According to r2SCAN on HSE06 geometries, the As_Si-C_i complex in 4H-silicon carbide (4H polytype, charge 0, spin 1/2, on the hexagonal site of Si, about Cs symmetry, nucleus: C with 3 Si at 1.87 to 1.90 Å and 1 As at 1.90 Å, 3.0 Å from the atom with the most spin, mean of 2 alike) (remark: in a test radical the isotropic part was over 25% off the all-electron value) has an isotropic ¹³C hyperfine coupling a of 27.8 MHz and an axial ¹³C hyperfine coupling b (A∥ = a + 2b) of 3.13 MHz.